Computed values

With PBE+U, we obtain for oxygen replacing fluorine (1-fold site) in a sheet of vanadium(IV) fluoride (VF4) (x_O = 6.25%) a total magnetization of the cell of 2.998 Bohr magnetons and a maximum atom-resolved spin moment of 0.995 Bohr magnetons.
With DFT (LDA), we obtain for cubic NbCoPb(110) [F-43m] (10.6-Å-thick slab) an IP of 4.54 eV.